DFT results

Calculations on hexagonal LaNiSb (P6<sub>3</sub>mc) with r2SCAN yield a magnitude of the Ni quadrupole coupling constant of 20.2 MHz, a highest NQR transition frequency for Ni of 10.1 MHz, a Sb-site V<sub>zz</sub> of -4.44 ×10²¹ V/m², a η<sub>Q</sub>(Sb) of 0.00, a magnitude of the Sb quadrupole coupling constant of 58.3 MHz and a highest NQR transition frequency for Sb of 17.5 MHz. With r2SCAN, we obtain for trigonal Mg<sub>2</sub>Rh<sub>3</sub>Ge (P-3m1) (remark: metallic, and in good metals electrons carry most of the heat) a Pugh's ratio B/G of 1.88, a longitudinal acoustic velocity of 5.77 km/s, a v<sub>t</sub> of 3.22 km/s, a mean sound velocity v<sub>m</sub> of 3.58 km/s, a Debye temperature θ<sub>D</sub> of 442 K and a theoretical minimum κ<sub>L</sub> of 1.2 W/(m·K). With r2SCAN, we obtain for trigonal Sr<sub>3</sub>ScTi<sub>2</sub>O<sub>9</sub> (P-3m1) a modulus of rigidity of 98.0 GPa, an elastic modulus of 245 GPa, a Poisson ratio (ν) of 0.25, a density ρ of 4.83 g/cm^3, a bulk modulus of 163 GPa and an A<sub>U</sub> of 0.07. Calculations on Ca3Pd4In4 (Immm) with r2SCAN yield an imaginary part of the interband dielectric function at 3 eV of 9.4 and an imaginary part of the interband dielectric function at 5 eV of 3.6. Calculations on C14H16NiO2P2Se4 (P-1) with r2SCAN+rVV10 yield a Ni-site V<sub>zz</sub> of -18.6 ×10²¹ V/m², a η<sub>Q</sub>(Ni) of 0.04, a magnitude of the Ni quadrupole coupling constant of 73.0 MHz, a highest NQR transition frequency for Ni of 36.5 MHz, a P-site V<sub>zz</sub> of 4.92 ×10²¹ V/m² and a η<sub>Q</sub>(P) of 0.88. Calculations on monoclinic Li<sub>5</sub>BrCl<sub>4</sub> (C2/m) with r2SCAN shifted to the HSE06 gap yield a lowest photon energy with direct absorption coefficient α<sub>dir</sub> ≥ 1 μm⁻¹ of 7.16 eV, a calculated blueshift of the absorption onset from the bandgap of 0.35 eV, a lowest photon energy with direct absorption coefficient α<sub>dir</sub> ≥ 10 μm⁻¹ of 7.75 eV, an optical absorption coefficient for vertical transitions at a wavelength of 589 nm of 0.00 per μm and a η<sub>max</sub> of an ideal 0.5 μm thick solar cell (direct transitions only) of 0.0 %. Calculations on orthorhombic Ti<sub>2</sub>Ta<sub>2</sub>Zn (Fmmm) with r2SCAN yield an E<sub>f</sub> of -0.05 eV atom⁻¹. With r2SCAN, we obtain for La2AgAlS5 (Cmc21) a hole effective mass along b of 1.1 m0, a m*<sub>h</sub>,∥c of 3.1 m0 and an effective hole mass parallel to a of 3.6 m0. Calculations on monoclinic Tl<sub>2</sub>(SeO<sub>3</sub>)<sub>3</sub> (P2<sub>1</sub>/c) with r2SCAN+rVV10 shifted to the HSE06 gap yield a lowest photon energy with direct absorption coefficient α<sub>dir</sub> ≥ 1 μm⁻¹ of 3.81 eV, a calculated blueshift of the absorption onset from the bandgap of 0.10 eV, a lowest photon energy with direct absorption coefficient α<sub>dir</sub> ≥ 10 μm⁻¹ of 3.99 eV, an optical absorption coefficient for vertical transitions at a wavelength of 589 nm of 0.00 per μm and a η<sub>max</sub> of an ideal 0.5 μm thick solar cell (direct transitions only) of 0.3 %. Calculations on trigonal Ba<sub>6</sub>PdPt<sub>2</sub> (P-31m) with r2SCAN+rVV10 yield a L* value of 70, a color coordinate a* of -5, a CIE b* of 18 and a CIELAB chroma C* of 19. With r2SCAN, we obtain for Zr3Cu4 (I4/mmm) a closest Cu–Cu contact distance of 2.63 Å and a nearest-neighbour bond length d(Zr–Cu) of 2.72 Å. With r2SCAN, we obtain for tetragonal Ba<sub>2</sub>MgZn<sub>3</sub>Sn<sub>4</sub> (P-4m2) an imaginary part of the interband dielectric function at 3 eV of 18 and an imaginary part of the interband dielectric function at 5 eV of 5.5. Calculations on tetragonal ScNiCu<sub>2</sub> (I-4m2) with r2SCAN yield an E<sub>f</sub> of -0.22 eV atom⁻¹. Calculations on orthorhombic SrMgRh (Pnma) with r2SCAN yield a L* value of 78, a color coordinate a* of 0.00, a CIE b* of -1 and a CIELAB chroma C* of 1. With r2SCAN, we obtain for trigonal Co<sub>2</sub>Ni (P-3m1) an atomic volume of 10.6 Å³ per atom. Calculations on La3PdAg (C2/m) with r2SCAN yield an atomic volume of 30.2 Å³ per atom. Calculations on CsAt2 (I4/mmm) with r2SCAN shifted to the HSE06 gap with spin–orbit coupling yield a refractive index in the long-wavelength limit of 2.70, a high-frequency relative permittivity of 7.29, a Δn (long-wavelength limit) of 1.973, a birefringence value (Δn) at λ = 589 nm of 0.493, a lowest photon energy with direct absorption coefficient α<sub>dir</sub> ≥ 1 μm⁻¹ of 1.29 eV and a calculated blueshift of the absorption onset from the bandgap of 0.01 eV. Calculations on tetragonal ZrCuGe (I4/mmm) with r2SCAN yield an E<sub>f</sub> of -0.64 eV atom⁻¹. Calculations on monoclinic PtCu<sub>6</sub>Au<sub>3</sub> (P2<sub>1</sub>/m) with r2SCAN yield a resistivity–mean free path product along the worst axis of 14.3 ×10⁻¹⁶ Ω m². With r2SCAN, we obtain for cubic Co<sub>22</sub>B<sub>6</sub>Sb (Fm-3m) a nearest-neighbour bond length d(Co–B) of 2.07 Å, a closest Co–Co contact distance of 2.26 Å and a nearest-neighbour bond length d(Co–Sb) of 2.57 Å. Calculations on SrMnNiP2 (I-4m2) with r2SCAN yield a PDOS(E<sub>F</sub>) of strontium 4d orbitals per eV per atom of Sr of 0.21, a PDOS(E<sub>F</sub>) of manganese 3d orbitals per eV per atom of Mn of 0.28, a PDOS(E<sub>F</sub>) of nickel 3d orbitals per eV per atom of Ni of 0.53 and a PDOS(E<sub>F</sub>) of phosphorus 3p orbitals per eV per atom of P of 0.28. Calculations on orthorhombic Ga<sub>2</sub>Te<sub>5</sub> (Cmc2<sub>1</sub>) with r2SCAN+rVV10 yield an average atomic basin volume of gallium from Bader analysis of 17.3 Å3 and an average atomic basin volume of tellurium from Bader analysis of 38.4 Å3. With r2SCAN, we obtain for cubic ScMgPdGa (F-43m) an average atomic basin volume of scandium from Bader analysis of 11.3 Å3, an average atomic basin volume of magnesium from Bader analysis of 5.9 Å3, an average atomic basin volume of palladium from Bader analysis of 27.4 Å3 and an average atomic basin volume of gallium from Bader analysis of 25.1 Å3. Calculations on tetragonal Ca<sub>4</sub>PdIn<sub>3</sub> (P4/mmm) with r2SCAN yield a PDOS(E<sub>F</sub>) of calcium 3d orbitals per eV per atom of Ca of 0.35, a PDOS(E<sub>F</sub>) of palladium 4d orbitals per eV per atom of Pd of 0.13, a PDOS(E<sub>F</sub>) of indium 5s orbitals per eV per atom of In of 0.059 and a PDOS(E<sub>F</sub>) of indium 5p orbitals per eV per atom of In of 0.55.